Mo$_2$C in Pbcn, orthorhombic, chlorine interstitial, most favorable site, Cl coordination: 6 Mo + 3 C, host C off-lattice; DFT-r2SCAN; shortest Cl-Mo distance 2.26 Å; shortest Cl-C distance 2.85 Å; distance of Cl from the nearest ideal Mo site (an occupied one) 1.67 Å; distance of Cl from the nearest vacated C site 1.8 Å